Task: estimate the r²SCAN result for SrIn5Ga [#123].
Answer: ħω_p (intraband, unscreened) 6.10 eV, smallest eigenvalue of the unscreened plasma frequency tensor 5.83 eV, lowest plasmon frequency 11.22 eV, localised surface plasmon Q factor (−ε1/ε2) for 633 nm light 0.84, solar absorptance at zero transmittance 23 % and T_vis of a 10 nm film 18 %

Task: estimate the r²SCAN result for PrCu2In [Fm-3m].
Answer: ħω_p (intraband, unscreened) 4.30 eV, lowest plasmon frequency 12.34 eV, solar absorptance at zero transmittance 46 %, T_vis of a 10 nm film 23 % and average interband ε₂ between 800 and 2500 nm 26

Q: What does r²SCAN give for LaNi2P2 [#129]?
A: The ħω_p (intraband, unscreened) is 3.72 eV, the smallest eigenvalue of the unscreened plasma frequency tensor is 2.77 eV, the lowest plasmon frequency is 16.43 eV, the solar absorptance at zero transmittance is 48 %, the T_vis of a 10 nm film is 31 % and the spectral width of the indefinite-permittivity range is 0.00 eV.

Q: What does r²SCAN give for Fe6AlGe [#123]?
A: The ħω_p (intraband, unscreened) is 5.93 eV, the lowest plasmon frequency is 19.54 eV, the localised surface plasmon Q factor (−ε1/ε2) for 633 nm light is 0.17, the solar absorptance at zero transmittance is 38 %, the T_vis of a 10 nm film is 27 % and the spectral width of the indefinite-permittivity range is 0.00 eV.

Task: estimate the r2SCAN+rVV10 result for CsNiS [C2/m].
Answer: ħω_p (intraband, unscreened) 2.43 eV, smallest eigenvalue of the unscreened plasma frequency tensor 0.16 eV, lowest plasmon frequency 1.88 eV, onset of interband transitions 0.41 eV, transparency window width above the plasmon energy 0.15 eV and solar absorptance at zero transmittance 71 %

Task: estimate the r²SCAN result for Mg3ZrPt4 [Pmma].
Answer: ħω_p (intraband, unscreened) 4.41 eV, smallest eigenvalue of the unscreened plasma frequency tensor 3.78 eV, lowest plasmon frequency 14.30 eV, localised surface plasmon Q factor (−ε1/ε2) for 633 nm light 0.22, solar absorptance at zero transmittance 37 % and T_vis of a 10 nm film 22 %

Task: estimate the r²SCAN result for ZnGa12Al7 [#148].
Answer: ħω_p (intraband, unscreened) 6.79 eV, smallest eigenvalue of the unscreened plasma frequency tensor 6.43 eV, lowest plasmon frequency 14.22 eV, localised surface plasmon Q factor (−ε1/ε2) for 633 nm light 2.2, solar absorptance at zero transmittance 10 % and T_vis of a 10 nm film 9 %

Q: What does r²SCAN give for CaSc4In5 [P4/mmm]?
A: The ħω_p (intraband, unscreened) is 3.14 eV, the smallest eigenvalue of the unscreened plasma frequency tensor is 2.32 eV, the lowest plasmon frequency is 12.37 eV, the localised surface plasmon Q factor (−ε1/ε2) for 633 nm light is 0.10, the solar absorptance at zero transmittance is 42 % and the T_vis of a 10 nm film is 23 %.

Task: estimate the r²SCAN result for CaY2In9 [#123].
Answer: ħω_p (intraband, unscreened) 6.09 eV, lowest plasmon frequency 11.95 eV, localised surface plasmon Q factor (−ε1/ε2) for 633 nm light 0.91, solar absorptance at zero transmittance 25 %, T_vis of a 10 nm film 18 % and spectral width of the indefinite-permittivity range 0.00 eV

Q: What does r²SCAN give for Fe4CoSi [P4/mmm]?
A: The ħω_p (intraband, unscreened) is 3.53 eV, the smallest eigenvalue of the unscreened plasma frequency tensor is 0.98 eV, the lowest plasmon frequency is 18.53 eV, the localised surface plasmon Q factor (−ε1/ε2) for 633 nm light is 0.01, the solar absorptance at zero transmittance is 40 % and the T_vis of a 10 nm film is 18 %.

Task: estimate the r²SCAN result for CaLa2MgNi [#123].
Answer: ħω_p (intraband, unscreened) 3.31 eV, smallest eigenvalue of the unscreened plasma frequency tensor 2.89 eV, lowest plasmon frequency 10.39 eV, localised surface plasmon Q factor (−ε1/ε2) for 633 nm light 0.23, solar absorptance at zero transmittance 41 % and T_vis of a 10 nm film 30 %

Task: estimate the r²SCAN result for Y2Rh5GaB2 [#127].
Answer: ħω_p (intraband, unscreened) 2.97 eV, smallest eigenvalue of the unscreened plasma frequency tensor 2.51 eV, lowest plasmon frequency 13.25 eV, solar absorptance at zero transmittance 48 %, T_vis of a 10 nm film 25 % and spectral width of the indefinite-permittivity range 0.00 eV